compound & case & theory & remark & hole effective mass from the plasma frequency [mₑ] & bare plasma energy [eV] \\
\hline
AlSb (F-43m) with Mg on 1.56% of the Al sites (2.7×10²⁰ cm⁻³) & periodic array of neutral dopants, at the undoped r2SCAN+rVV10 lattice, no spin-orbit coupling & LAK on r²SCAN geometries & the same calculation in HSE06 missed its lab check & 0.431 & 0.926 \\
2H-MoSe2 (P63/mmc) with a substitutional Sb_Se density of 3.2×10²⁰ cm⁻³ (1% of the Se sublattice) & bulk layered crystal, periodic array of neutral dopants, at the undoped r2SCAN+rVV10 lattice, no spin-orbit coupling & r²SCAN on r²SCAN+rVV10 geometries & the same calculation in HSE06 missed its lab check & 1.06 & 0.649 \\
GaP (F-43m) with Be on 3.12% of the Ga sites (7.7×10²⁰ cm⁻³) & periodic array of neutral dopants, at the undoped r2SCAN lattice, no spin-orbit coupling & DFT (r2SCAN) & the same calculation in HSE06 missed its lab check & 0.463 & 1.52 \\